{"formula": "BaYCuSe3", "sg": "Cmcm, No. 63", "case": "V_{Se}, site (0, 0.36, 0.56), multiplicity 8, Wyckoff letter f", "xc": "HSE06", "remark": "further charges may be stable", "ε(2+/1+) − E_v [eV]": 1.00, "E_c − ε(2+/1+) [eV]": 0.78, "ε(1+/0) − E_v [eV]": 1.28, "E_c − ε(1+/0) [eV]": 0.50}
{"formula": "diamond cubic Si", "sg": "Fd-3m, No. 227", "case": "H_{i}–O_{i} center", "xc": "r2SCAN", "ε(1+/1−) − E_v [eV]": 0.48}
{"formula": "sapphire (Al2O3)", "case": "C_{Al}–Ga_{Al} center", "xc": "PBE0", "ε(3+/2+) − E_v [eV]": 0.62, "ε(2+/1+) − E_v [eV]": 1.03}
{"formula": "zinc blende InP", "case": "P_{In}–Se_{P} center", "xc": "HSE06", "remark": "at or just beyond a band edge in HSE06", "ε(3+/2+) − E_v [eV]": -0.02, "E_c − ε(3+/2+) [eV]": 1.37}
{"formula": "tetragonal GeO2", "case": "V_{Ge}", "xc": "r2SCAN", "remark": "v_Ge(-4) may not be converged; v_Ge can rearrange into a lower defect", "ε(3−/4−) − E_v [eV]": 1.32}
{"formula": "ordered Mg0.25Cd0.5Zn0.25Se", "sg": "I-4, No. 82", "case": "Al_{Mg}", "xc": "HSE06", "ε(1+/0) − E_v [eV]": 2.20, "E_c − ε(1+/0) [eV]": 0.03}
{"formula": "ZrAuIn", "sg": "F-43m, No. 216", "case": "Sn_{In}", "xc": "r2SCAN with HSE06 band edges", "remark": "Its formation energy is below zero at every Fermi level, so either the crystal takes up this defect in bulk, or a competing phase that would limit it isn't listed", "ε(1+/0) − E_v [eV]": 0.67, "E_c − ε(1+/0) [eV]": 0.01}
{"formula": "MgZrN2", "sg": "I4_1/amd, No. 141", "case": "V_{Mg}", "xc": "r2SCAN with HSE06 band edges", "ε(4+/2−) − E_v [eV]": 0.47, "E_c − ε(4+/2−) [eV]": 1.13}
{"formula": "YMgAlSe4", "sg": "Imma, No. 74", "case": "vanadium incorporated on the Mg sublattice", "xc": "r2SCAN+rVV10 with HSE06 band edges", "remark": "further charges may be stable", "ε(2+/1+) − E_v [eV]": 0.07, "E_c − ε(2+/1+) [eV]": 1.32, "ε(1+/0) − E_v [eV]": 0.80, "E_c − ε(1+/0) [eV]": 0.59}
{"formula": "MgSiAsP", "sg": "I2_12_12_1, No. 24", "case": "O_{As}", "xc": "r2SCAN with HSE06 band edges", "ε(1+/0) − E_v [eV]": 0.99, "E_c − ε(1+/0) [eV]": 0.90, "ε(0/1−) − E_v [eV]": 1.30, "E_c − ε(0/1−) [eV]": 0.59}
{"formula": "CuZn2AlSe4", "sg": "I-42m", "case": "Li on Zn's site", "xc": "r2SCAN with HSE06 band edges", "ε(0/1−) − E_v [eV]": 0.11, "E_c − ε(0/1−) [eV]": 2.13}
{"formula": "Bi10Mo3O24", "sg": "C2, No. 5", "case": "N_{O}, Wyck. 4c, x/a = 0.18, y/b = 0.14, z/c = 0.84", "xc": "HSE06", "remark": "further charges may be stable", "ε(2+/1−) − E_v [eV]": 1.22, "E_c − ε(2+/1−) [eV]": 2.60}
{"formula": "BaAu2SnS4", "sg": "C222_1, No. 20", "case": "La_{Ba}", "xc": "r2SCAN+rVV10 with HSE06 band edges", "remark": "further charges may be stable", "ε(1+/1−) − E_v [eV]": 1.15, "E_c − ε(1+/1−) [eV]": 0.33}
{"formula": "KNaNdTaO5", "sg": "P4/nmm, No. 129", "case": "V_{O}, Wyckoff position 8j (0.02, 0.02, 0.67)", "xc": "DD-RSH-CAM", "remark": "further charges may be stable; 4f levels left out", "ε(2+/0) − E_v [eV]": 5.35, "E_c − ε(2+/0) [eV]": 1.46}
{"formula": "Ga7AlAs8", "sg": "F-43m", "case": "Si on Ga's site, site 4a at 0 0 0", "xc": "r2SCAN with HSE06 band edges", "remark": "further charges may be stable", "ε(1+/0) − E_v [eV]": 1.46, "E_c − ε(1+/0) [eV]": 0.01}
{"formula": "Dy2O3", "sg": "P-3m1", "case": "Mg on Dy's site", "xc": "r2SCAN with HSE06 band edges", "remark": "further charges may be stable; 4f levels left out", "ε(0/1−) − E_v [eV]": 0.98, "E_c − ε(0/1−) [eV]": 4.76}
{"formula": "MgHg3Se4", "sg": "P-43m", "case": "Hg on Se's site", "xc": "r2SCAN+rVV10 with HSE06 band edges", "ε(2+/1+) − E_v [eV]": 0.75, "E_c − ε(2+/1+) [eV]": 0.01, "ε(1+/0) − E_v [eV]": 0.76, "E_c − ε(1+/0) [eV]": 0.00}
{"formula": "ordered CuInSe1.5S0.5", "sg": "C2, No. 5", "case": "V_{Cu}", "xc": "DD-RSH-CAM", "ε(0/1−) − E_v [eV]": 0.04, "E_c − ε(0/1−) [eV]": 1.20}
{"formula": "ZnP2S6", "sg": "C2/c, No. 15", "case": "Li_{Zn}", "xc": "DD-RSH-CAM", "remark": "further charges may be stable", "ε(0/1−) − E_v [eV]": 0.66, "E_c − ε(0/1−) [eV]": 2.94}
{"formula": "C", "sg": "Fd-3m", "case": "Si on C's site next to Si on C's site", "xc": "HSE06", "ε(1+/0) − E_v [eV]": 0.36, "E_c − ε(1+/0) [eV]": 4.95, "ε(0/2−) − E_v [eV]": 5.14, "E_c − ε(0/2−) [eV]": 0.16}
{"formula": "zinc-blende SiGe", "sg": "F-43m", "case": "C on Si's site next to interstitial F, an ordered alloy", "xc": "r2SCAN", "remark": "C_Si–F_i(+1) can rearrange into a lower defect; C_Si–F_i(-1) can rearrange into a lower defect", "ε(1+/1−) − E_v [eV]": 0.39}
{"formula": "ordered Mg0.5Cd0.5Se", "sg": "P-4m2, No. 115", "case": "V_{Se}", "xc": "r2SCAN+rVV10 with HSE06 band edges", "remark": "further charges may be stable", "ε(2+/0) − E_v [eV]": 1.23, "E_c − ε(2+/0) [eV]": 1.27}
{"formula": "polar orthorhombic ZrO2", "case": "Ag_{Zr}", "xc": "HSE06", "ε(2−/3−) − E_v [eV]": 2.67, "E_c − ε(2−/3−) [eV]": 2.84}
{"formula": "SnTe3O8", "sg": "Ia-3", "case": "Te on Sn's site", "xc": "HSE06", "remark": "further charges may be stable", "ε(2+/0) − E_v [eV]": 2.31, "E_c − ε(2+/0) [eV]": 2.34}
{"formula": "Ge(TeO3)2", "sg": "P2_1/c, No. 14", "case": "Cl_{O}, 4e site (0.19, 0.09, 0.24)", "xc": "HSE06", "ε(1+/0) − E_v [eV]": 3.23, "E_c − ε(1+/0) [eV]": 2.15, "ε(0/1−) − E_v [eV]": 4.10, "E_c − ε(0/1−) [eV]": 1.28}
{"formula": "cristobalite-like GeSe2", "sg": "I-42d, No. 122", "case": "vanadium incorporated on the Ge sublattice", "xc": "r2SCAN+rVV10 with HSE06 band edges", "ε(1+/0) − E_v [eV]": 0.40, "E_c − ε(1+/0) [eV]": 1.97, "ε(0/1−) − E_v [eV]": 1.31, "E_c − ε(0/1−) [eV]": 1.06, "ε(1−/2−) − E_v [eV]": 2.33, "E_c − ε(1−/2−) [eV]": 0.04}
{"formula": "Sc3InS6", "sg": "R3", "case": "N on S's site, site 9b at 0.0 0.69 0.6", "xc": "HSE06", "remark": "further charges may be stable", "ε(3+/1+) − E_v [eV]": 0.46, "E_c − ε(3+/1+) [eV]": 1.95, "ε(1+/1−) − E_v [eV]": 0.61, "E_c − ε(1+/1−) [eV]": 1.80}
{"formula": "AgHg2InSe4", "sg": "Cm, No. 8", "case": "V_{In}", "xc": "HSE06", "ε(1+/0) − E_v [eV]": 0.23, "E_c − ε(1+/0) [eV]": 0.00}
{"formula": "monoclinic HfMo2O8", "sg": "C2/c, No. 15", "case": "Hf_{i}", "xc": "r2SCAN with HSE06 band edges", "ε(1+/0) − E_v [eV]": 3.48, "E_c − ε(1+/0) [eV]": 0.90, "ε(0/1−) − E_v [eV]": 3.90, "E_c − ε(0/1−) [eV]": 0.48, "ε(1−/2−) − E_v [eV]": 4.13, "E_c − ε(1−/2−) [eV]": 0.25}
{"formula": "Ca2(Se2O5)(SeO3)", "sg": "P-1, No. 2", "case": "V_{Ca}, Wyckoff position 2i (0.26, 0.54, 0.65)", "xc": "r2SCAN with HSE06 band edges", "remark": "further charges may be stable", "ε(2+/0) − E_v [eV]": 0.34, "E_c − ε(2+/0) [eV]": 4.58, "ε(1−/2−) − E_v [eV]": 2.00, "E_c − ε(1−/2−) [eV]": 2.92}
{"formula": "ordered Ga0.75Al0.25P", "sg": "P-43m, No. 215", "case": "H_{i}", "xc": "DD-RSH-CAM", "ε(1+/1−) − E_v [eV]": 1.39, "E_c − ε(1+/1−) [eV]": 0.99}
{"formula": "monoclinic HfO2", "sg": "P21/c", "case": "Sr on Hf's site next to Y on Hf's site", "xc": "HSE06", "remark": "the host may rearrange around Sr_Hf–Y_Hf(-1)", "ε(1−/3−) − E_v [eV]": 1.61, "E_c − ε(1−/3−) [eV]": 4.08}